Computed values

Formula & Space group & Case & Method & Remark & Result \\
\hline
Rb2KInI2Br2 & P2/m, No. 10 & - & DFT (PBEsol) & - & shear modulus (Hill average) 6.25 GPa; Young's modulus (Hill average) 16.35 GPa; highest zone-centre vibration of the computed cell 130.5 cm⁻¹; energy of mixing from Rb2KInBr4 and Rb2KInI4 in the P2/m structure 12.63 meV/atom; Poisson's ratio (Hill average) 0.307; longitudinal speed of sound in a polycrystal 2.466 km/s \\
InGaAl3P5 & Imm2, No. 44 & +1% biaxial strain parallel to (001) & DFT (PBEsol) & without LO-TO splitting & top optical phonon 451 cm⁻¹ \\
1T-HfS2 & P-3m1 & +1.5% biaxial strain in the (0001) plane, other dimensions held & PET-OMat-S+D3(BJ) (machine-learned potential) & - & energy relative to the unstrained cell 5.091 meV/atom; mean in-plane stress, positive in tension 2.497 GPa \\
MgZn4SSe4 & I-4m2, No. 119 & constrained to the CdZn4SSe4 lattice & hybrid DFT (HSE06) & - & calculated band gap 2.59 eV \\
PtPd2 & I4/mmm, No. 139 & - & DFT (r2SCAN) & - & elastic Debye temperature 251.0 K \\
PtNi3O6 & R3, No. 146 & - & hybrid DFT (HSE06) & - & energy of formation -0.96 eV per atom \\
BaIr3B2 & P6/mmm & - & SG4 & - & volume 14.0 Å³ per atom \\
LiMgSb & P63mc, No. 186 & - & DFT (PBEsol) & - & elastic Debye temperature 250.3 K \\
Ti2N2O & I4/mmm, No. 139 & - & WC & - & lowest optical phonon at the zone centre (negative if imaginary) 194.2 cm⁻¹ \\
YZn2AlSi & Imm2, No. 44 & - & PET-OMat-S (machine-learned potential) & - & bulk modulus 83 GPa \\
K2BaMo2O8 & R-3m, No. 166 & ε_[1-100] = -2%, uniaxial & DFT (PBEsol) & - & energy relative to the unstrained cell 0.774 meV/atom; uniaxial stress, positive in tension -0.722 GPa \\
Hg2Zn2S3Se & P3m1, No. 156 & - & PET-OMat-S (machine-learned potential) & - & elastic constant C44 16.23 GPa; Poisson's ratio (Hill average) 0.339; longitudinal speed of sound in a polycrystal 3.625 km/s; transverse speed of sound in a polycrystal 1.790 km/s; elastic Debye temperature 206.5 K \\